{"compound": "first intermediate in the aqueous cleavage of the Si-N bond of Si(NHSiH3)(NH2)2-NHSiH3 (a cluster model of silicon nitride) by F⁻ with NH4⁺", "system": "3 further explicit waters, etchant at 1 mol/L, its parts already together, associative path; at this point: adduct", "method": "ωB97M-V/SMD//B3LYP-D4", "bond order (Wiberg) of the Si–N linkage to the departing fragment": 0.73, "IAO charge on the central Si atom [e]": 1.73, "intrinsic atomic orbital (IAO) charge of the departing nitrogen [e]": -1.17, "Wiberg bond index (WBI) for the new Si-F bond": 0.34}